When rhombohedral ordered Sn0.5Ge1.5C3 (R3m) is calculated with r²SCAN+rVV10, the density of states within about 0.4 eV of the Fermi level is 0.154 states/eV per atom. When a neutral O interstitial in HfRh6Ga (P4/mmm) (32-atom cell) is calculated with r²SCAN+D3(BJ)-ATM, the density of states within about 0.4 eV of the Fermi level is 0.710 states/eV per atom. When Zr2Ni12Si7 (P-3) is calculated with r²SCAN+rVV10, the density of states within about 0.4 eV of the Fermi level is 0.497 states/eV per atom. When orthorhombic HfTa5Mo6 (Immm) is calculated with HSEsol, the density of states within about 0.4 eV of the Fermi level is 0.780 states/eV per atom. We ran HSE06 hybrid DFT on Bi replacing Sn in tetragonal Au3SnSb2 (I4/mmm) (substituted fraction x = 1/5) and found that its density of states within about 0.4 eV of the Fermi level is 0.354 states/eV per atom. We ran GGA-PBEsol on a neutral Pt-on-Rh antisite (4-fold site) in Ca2Rh3PtSn4 (P-4m2) (30-atom cell) and found that its density of states within about 0.4 eV of the Fermi level is 0.561 states/eV per atom. When a neutral Sc vacancy defect in tetragonal Sc2FeAu (P4/mmm) (simulation box of 32 atoms) is calculated with GGA-PBEsol, the density of states within about 0.4 eV of the Fermi level is 0.692 states/eV per atom. When a neutral Au vacancy defect in monoclinic Ba8RhAu2Cu (P2/m) (simulation box of 24 atoms) is calculated with r2SCAN meta-GGA, the density of states within about 0.4 eV of the Fermi level is 0.763 states/eV per atom. We ran BEEF-vdW on Ni substituting for Ru (site 4 of 5) in Ru5Co7 (P3m1) (6.67% Ni) and found that its density of states within about 0.4 eV of the Fermi level is 1.105 states/eV per atom, its spin polarisation near the Fermi level is -20.70 %, its net spin moment of the cell is 28.96 μB and its largest spin moment on one atom is 1.661 μB. When Sn substituting for Ga in Sr2RuGa6 (P-3) (1 in 18) is calculated with GGA-PBEsol, the density of states within about 0.4 eV of the Fermi level is 0.441 states/eV per atom. We ran DFT-LDA on Zn replacing Ag (next to 5 Ag and 7 Au) in monoclinic Au7Ag5 (C2/m) (substituted fraction x = 1/15) and found that its density of states within about 0.4 eV of the Fermi level is 0.273 states/eV per atom. We ran DFT-LDA on trigonal Ti2Mo5CrN8 (P3m1) and found that its density of states within about 0.4 eV of the Fermi level is 0.542 states/eV per atom, its spin polarisation near the Fermi level is 0.94 % and its largest spin moment on one atom is 0.081 μB.